First-principles data

GdCuSe2O6Cl (space group P-1); DFT-r2SCAN; effective density of valence states at 300 K 1.3e+21 per cm³; distance to the next valence band of its spin 0.00 eV; distance to the valence top of the other spin 0.02 eV
orthorhombic erbium manganite; r2SCAN+U; effective density of valence states at 300 K 1.1e+20 per cm³; distance to the next valence band of its spin 0.56 eV; distance to the valence top of the other spin 1.73 eV
henmilite Ca2Cu[B(OH)4]2(OH)4 (space group P-1); DFT-r2SCAN; effective density of valence states at 300 K 3.2e+20 per cm³; distance to the next valence band of its spin 0.01 eV; distance to the valence top of the other spin 1.02 eV
Fe10O11F9 (space group Pm); r2SCAN+U; effective density of valence states at 300 K 2.3e+20 per cm³; distance to the next valence band of its spin 0.02 eV; distance to the valence top of the other spin 0.05 eV
Ti5Mn3Ca3Sr5O24 (space group P1); r2SCAN+U; effective density of valence states at 300 K 1.9e+20 per cm³; distance to the next valence band of its spin 0.00 eV; distance to the valence top of the other spin 0.03 eV
BaFeSe2O8 (space group P-1); r2SCAN+U; effective density of valence states at 300 K 1.2e+21 per cm³; distance to the next valence band of its spin 2.27 eV; distance to the valence top of the other spin 1.36 eV
Eu2W3O12 (space group C2/c); DFT-r2SCAN; effective density of valence states at 300 K 6.4e+20 per cm³; distance to the next valence band of its spin 0.00 eV; distance to the valence top of the other spin 0.17 eV
EuFe4Cm3O12 (space group Pm); r2SCAN+U; effective density of valence states at 300 K 5.1e+20 per cm³; distance to the next valence band of its spin 0.00 eV; distance to the valence top of the other spin 0.06 eV